First-principles data

With r2SCAN meta-GGA, we obtain for KNa8In4 (I4/mmm) a bulk modulus of 16 GPa.